Computed values

According to r2SCAN, MgMnPd6 in P4/mmm has a plasma energy of 4.45 eV, a Fermi velocity vF (rms) of 3.70 ×10⁵ m/s, a ρλ of 11.7 ×10⁻¹⁶ Ω m², a lowest plasma frequency ωp of 3.98 eV, a ħω_p (max) of 4.67 eV and a ρλ product along the best axis of 10.5 ×10⁻¹⁶ Ω m².

At the r²SCAN+rVV10 level, RbCu2TaTe4 in Ama2 shows a volume per atom of 30.9 Å^3/atom.

At the r2SCAN level, Zr4CoPt in P4/mcc shows a DOS(EF) (with SOC) of 1.02 per eV per atom and a cohesive energy per atom with spin-orbit coupling (SOC) of 5.85 eV atom⁻¹.

At the r2SCAN level, FrLi(NH2)2 in P6_222 shows an effective mass of holes in the a–b plane of 40 mₑ and a c-axis hole effective mass of 1.8 mₑ.

At the r²SCAN+rVV10 level, RbInPo2 in I4/mcm shows an electron effective mass for density of states calculations of 0.26 mₑ, an effective DOS Nc (T = 300 K) of 3.3e+18 per cm³, an energy offset of the second conduction band from the first of 1.73 eV, a hole effective mass mh* of 0.73 mₑ, a hole DOS effective mass of 2.0 mₑ and a valence-band effective DOS at room temperature of 7.3e+19 per cm³.

According to r2SCAN, AgRhSe4 in P2/m has a mean net atomic charge of Ag from Bader analysis of 0.40 e, a mean net atomic charge of Rh from Bader analysis of 0.33 e and a mean net atomic charge of Se from Bader analysis of -0.18 e.

According to r²SCAN+rVV10, Au2Sb3 in R-3m has a modulus of elasticity in shear of 26.0 GPa, an elastic modulus of 69.9 GPa, a Poisson ratio of 0.35, a density of 10.5 g/cm3, a B of 75.9 GPa and a universal elastic anisotropy (AU) of 3.6.

According to r²SCAN with spin–orbit coupling, FeGe4P4 in P1 has a VB spin splitting of 8 meV, a spin splitting ΔCB of 0.00 meV and a k-linear conduction-band spin-splitting coefficient of 0.06 eV Å.

According to r2SCAN, RbNaMgP2O7 in Cmc2_1 has an electron band mass of 0.57 mₑ.

According to r²SCAN+U, Ti2V2O7 in P1 has an average Bader volume of Ti of 7.7 Å3, an average Bader volume of V of 8.5 Å3 and an average Bader volume of O of 14.4 Å3.

At the r²SCAN+rVV10 level, BaSr2SbN in P4/mmm shows a plasma energy of 0.35 eV, a Fermi velocity vF (rms) of 2.59 ×10⁵ m/s, a lowest plasma frequency ωp of 0.34 eV, a ħω_p (max) of 0.36 eV and a ρλ product along the best axis of 967 ×10⁻¹⁶ Ω m².

At the r2SCAN level, Hf4SiC2P in P-6m2 shows a DOS at EF of 0.31 per eV per atom.